Calculated properties

r2SCAN gives Ga$_5$Zn (No. 123) a volume-normalised absorption cross-section of a small spherical particle in water over 400–700 nm of 1.8 μm²/μm³ and a volume-normalised absorption cross-section of a small spherical particle in water over 700–1350 nm of 0.61 μm²/μm³.

r2SCAN gives Ag$_2$Sn$_2$Sr (No. 139) a volume-normalised absorption cross-section of a small spherical particle in water over 400–700 nm of 16 μm²/μm³ and a volume-normalised absorption cross-section of a small spherical particle in water over 700–1350 nm of 12 μm²/μm³.